Calculations on the first transition state in the aqueous oxidation of the Ge-Si bond of Ge(SiH3)(OH)2-SiH3 (a cluster model of SiGe) by H2O2 with NH3 (3 further explicit waters, etchant at 1 mol/L, its parts already together, multistep oxidation; at this point: Si-O forms and H transfer) with B3LYP-D4/C-PCM yield a Ge-Si distance (bond to the leaving group) of 2.402 Å and a magnitude of the imaginary frequency of 711 cm-1.

Calculations on the first transition state in the aqueous cleavage of the Ge-Si bond of Ge(SiH3)(OH)2-SiH3 (a cluster model of SiGe) by HF with acetic acid (3 further explicit waters, etchant at 1 mol/L, its parts already together, associative path; at this point: Ge-F forms and 2 H transfers) with B3LYP-D4/C-PCM yield a Ge-Si distance (bond to the leaving group) of 2.395 Å, a magnitude of the imaginary frequency of 81 cm-1, a Ge-F distance (forming bond) of 2.628 Å and an angle between the forming bond and the bond to the leaving group of 83 degrees.

Calculations on gaseous Ge(SiH3)3⁺ (singlet, cation of: tris(silyl)germanium) with ωB97X-D3(BJ) yield a Ge-Si distance (center to ligand) of 2.388 Å and a Si-Ge-Si angle of 120 degrees.

Calculations on the transition state in the aqueous oxidation of the Ge-Si bond of GeH2(SiH3)-SiH3 (a cluster model of SiGe) by H2O2 with H3O⁺ (3 further explicit waters, etchant at 1 mol/L, its parts already together, one-step oxidation; at this point: Ge-O forms, Si-O forms, Ge-Si breaks, O-O breaks and 2 H transfers) with B3LYP-D4/C-PCM yield a Ge-Si distance (bond to the leaving group) of 2.539 Å, a magnitude of the imaginary frequency of 610 cm-1, a Ge-O distance (forming bond) of 2.646 Å and an angle between the forming bond and the bond to the leaving group of 45 degrees.

Calculations on the second transition state in the aqueous oxidation of the Ge-Si bond of Ge(SiH3)(OH)2-SiH3 (a cluster model of SiGe) by H2O2 with F⁻ (3 further explicit waters, etchant at 1 mol/L, its parts already together, multistep oxidation; at this point: Si-O forms, Ge-Si breaks and H transfer) with B3LYP-D4/C-PCM yield a Ge-Si distance (bond to the leaving group) of 4.028 Å and a magnitude of the imaginary frequency of 547 cm-1.

Calculations on the first transition state in the aqueous cleavage of the Ge-Si bond of Ge(OH)2F-SiH3 (a cluster model of SiGe) by HF2⁻ (3 further explicit waters, etchant at 1 mol/L, associative path; at this point: Ge-F forms and H transfer) with B3LYP-D4/C-PCM yield a Ge-Si distance (bond to the leaving group) of 2.392 Å, a magnitude of the imaginary frequency of 39 cm-1, a Ge-F distance (forming bond) of 2.839 Å and an angle between the forming bond and the bond to the leaving group of 74 degrees.

Calculations on the first transition state in the aqueous cleavage of the Ge-Si bond of Ge(OSiH3)2(SiH3)-SiH3 (a cluster model of SiGe under its native oxide) by HF (3 further explicit waters, etchant at 1 mol/L, associative path; at this point: Ge-F forms and 2 H transfers) with B3LYP-D4/C-PCM yield a Ge-Si distance (bond to the leaving group) of 2.387 Å, a magnitude of the imaginary frequency of 633 cm-1, a Ge-F distance (forming bond) of 2.347 Å and an angle between the forming bond and the bond to the leaving group of 78 degrees.

Calculations on the GeH(OH)2-SiH3 cluster model of SiGe at the second transition state of germanium–silicon bond scission by HF2⁻ in aqueous medium (3 further explicit waters, etchant at 1 mol/L, direct path with no adduct; at this point: 3 H transfers) with B3LYP-D4/C-PCM yield a Ge-Si distance (bond to the leaving group) of 4.143 Å and a magnitude of the imaginary frequency of 985 cm-1.

With B3LYP-D4/C-PCM, we obtain for the first transition state in the aqueous oxidation of the Ge-Si bond of Ge(SiH3)(OH)2-SiH3 (a cluster model of SiGe) by HO2⁻ (no further explicit waters, etchant at 1 mol/L, multistep oxidation; at this point: Si-O forms) a Ge-Si distance (bond to the leaving group) of 2.404 Å and a magnitude of the imaginary frequency of 100 cm-1.

Calculations on the third transition state in the aqueous oxidation of the Ge-Si bond of GeH(SiH3)F-SiH3 (a cluster model of SiGe) by H2O2 (3 further explicit waters, etchant at 1 mol/L, multistep oxidation; at this point: Ge-O forms, O-O breaks and 2 H transfers) with B3LYP-D4/C-PCM yield a Ge-Si distance (bond to the leaving group) of 3.124 Å, a magnitude of the imaginary frequency of 58 cm-1, a Ge-O distance (forming bond) of 2.906 Å and an angle between the forming bond and the bond to the leaving group of 33 degrees.

With B3LYP-D4/C-PCM, we obtain for the transition state in the aqueous cleavage of the Ge-Si bond of GeH2(SiH3)-SiH3 (a cluster model of SiGe) by HCl (3 further explicit waters, etchant at 1 mol/L, its parts already together, direct path with no adduct; at this point: Ge-Cl forms, Ge-Si breaks and H transfer) a Ge-Si distance (bond to the leaving group) of 3.259 Å, a magnitude of the imaginary frequency of 521 cm-1, a Ge-Cl distance (forming bond) of 2.304 Å and an angle between the forming bond and the bond to the leaving group of 165 degrees.

Calculations on the second transition state in the aqueous cleavage of the Ge-Si bond of Ge(SiH3)(OH)2-SiH3 (a cluster model of SiGe) by F⁻ (2 further explicit waters, etchant at 1 mol/L, associative path; at this point: Ge-Si breaks) with B3LYP-D4/C-PCM yield a Ge-Si distance (bond to the leaving group) of 3.629 Å and a magnitude of the imaginary frequency of 42 cm-1.

Calculations on the second transition state in the aqueous cleavage of the Ge-Si bond of GeH3-SiH3 (a cluster model of SiGe) by water (3 further explicit waters, in pure water, direct path with no adduct; at this point: 2 H transfers) with B3LYP-D4/C-PCM yield a Ge-Si distance (bond to the leaving group) of 4.205 Å and a magnitude of the imaginary frequency of 973 cm-1.

With B3LYP-D4/C-PCM, we obtain for the intermediate species in Ge–Si bond rupture through attack of OH⁻ on Ge(OH)2F-SiH3 (a molecular model of SiGe) in aqueous medium (3 further explicit waters, etchant at 1 mol/L, associative path; at this point: adduct) a Ge-Si distance (bond to the leaving group) of 2.385 Å.

With B3LYP-D4/C-PCM, we obtain for the fifth transition state in the aqueous oxidation of the Ge-Si bond of Ge(SiH3)(OH)2-SiH3 (a cluster model of SiGe) by H2O2 with HF (3 further explicit waters, etchant at 1 mol/L, its parts already together, multistep oxidation; at this point: Ge-O forms and O-O breaks) a Ge-Si distance (bond to the leaving group) of 4.968 Å, a magnitude of the imaginary frequency of 466 cm-1, a Ge-O distance (forming bond) of 2.523 Å and an angle between the forming bond and the bond to the leaving group of 29 degrees.

Calculations on the second transition state in the aqueous oxidation of the Ge-Si bond of GeH2(SiH3)-SiH3 (a cluster model of SiGe) by HO2⁻ (6 further explicit waters, etchant at 1 mol/L, multistep oxidation; at this point: Ge-O forms, Ge-Si breaks, O-O breaks and H transfer) with B3LYP-D4/C-PCM yield a Ge-Si distance (bond to the leaving group) of 2.659 Å, a magnitude of the imaginary frequency of 431 cm-1, a Ge-O distance (forming bond) of 2.679 Å and an angle between the forming bond and the bond to the leaving group of 38 degrees.

With B3LYP-D4/C-PCM, we obtain for the third transition state in the aqueous cleavage of the Ge-Si bond of GeH(GeH3)(SiH3)-SiH3 (a cluster model of SiGe) by F⁻ (3 further explicit waters, etchant at 1 mol/L, direct path with no adduct; at this point: H transfer) a Ge-Si distance (bond to the leaving group) of 4.228 Å and a magnitude of the imaginary frequency of 1059 cm-1.

With B3LYP-D4/C-PCM, we obtain for the third transition state in the aqueous cleavage of the Ge-Si bond of GeH(OH)2-SiH3 (a cluster model of SiGe) by F⁻ (3 further explicit waters, etchant at 1 mol/L, associative path; at this point: H transfer) a Ge-Si distance (bond to the leaving group) of 4.188 Å and a magnitude of the imaginary frequency of 1059 cm-1.

Calculations on gaseous Ge(SiCl3)Cl3 with PBE0-D3(BJ) yield a Ge-Si distance (centre to ligand) of 2.379 Å, a Ge-Cl distance (centre to ligand) of 2.132 Å, an intrinsic atomic orbital charge on the central Ge of 0.74 e and a Bader charge on the central Ge of 1.34 e.

Calculations on the second transition state in the aqueous oxidation of the Ge-Si bond of Ge(OH)2F-SiH3 (a cluster model of SiGe) by peracetic acid (3 further explicit waters, etchant at 1 mol/L, multistep oxidation; at this point: Si-O forms, Ge-Si breaks, O-O breaks and H transfer) with B3LYP-D4/C-PCM yield a Ge-Si distance (bond to the leaving group) of 2.381 Å and a magnitude of the imaginary frequency of 60 cm-1.

Calculations on the first saddle point along the reaction coordinate for Ge–Si cleavage by HF2⁻ in water (SiGe modeled as a Ge(SiH3)(OH)2-SiH3 cluster) (1 further explicit water, etchant at 1 mol/L, associative path; at this point: Ge-F forms) with B3LYP-D4/C-PCM yield a Ge-Si distance (bond to the leaving group) of 2.401 Å, a magnitude of the imaginary frequency of 61 cm-1, a Ge-F distance (forming bond) of 2.635 Å and an angle between the forming bond and the bond to the leaving group of 81 degrees.

With B3LYP-D4/C-PCM, we obtain for the intermediate species in Ge–Si bond rupture through attack of HF2⁻ on GeH(GeH3)2-SiH3 (a molecular model of SiGe) in aqueous medium (3 further explicit waters, etchant at 1 mol/L, direct path with no adduct; at this point: with the bond broken and a new group on the center) a Ge-Si distance (bond to the leaving group) of 3.624 Å, a Ge-F distance (new bond) of 1.892 Å and an angle between the new bond and the bond to the leaving group of 166 degrees.

Calculations on the intermediate species in Ge–Si bond rupture through attack of OH⁻ on GeF3-SiH3 (a molecular model of SiGe) in aqueous medium (3 further explicit waters, etchant at 1 mol/L, associative path; at this point: adduct) with B3LYP-D4/C-PCM yield a Ge-Si distance (bond to the leaving group) of 2.390 Å, a Ge-O distance (new bond) of 1.813 Å and an angle between the new bond and the bond to the leaving group of 128 degrees.

With B3LYP-D4/C-PCM, we obtain for the second transition state in the aqueous oxidation of the Ge-Si bond of Ge(SiH3)(OH)2-SiH3 (a cluster model of SiGe) by ClO⁻ (3 further explicit waters, etchant at 1 mol/L, multistep oxidation; at this point: Ge-O forms, Ge-Si breaks and O-Cl breaks) a Ge-Si distance (bond to the leaving group) of 2.518 Å, a magnitude of the imaginary frequency of 240 cm-1, a Ge-O distance (forming bond) of 2.648 Å and an angle between the forming bond and the bond to the leaving group of 42 degrees.